compound & system & method & remark & Sc(film)–Rh(electrode) contacts per unit interface area [per nm²] & minimum Sc(film)–Rh(electrode) interatomic distance d_min [Å] & mean contact distance between the film's scandium and the electrode's rhodium atoms [Å] \\
\hline
short-circuited Rh(111)/wurtzite Al0.86Sc0.14N(0001)/Rh(111) capacitor & 8 cation planes thick, ordered alloy with zigzag chains of the rarer cation, fcc Rh strained to fit the film, abrupt single-domain model, at the interface the polarization points away from & r2SCAN+rVV10 & not checked against measurements & 4.9 & 2.66 & 3.00 \\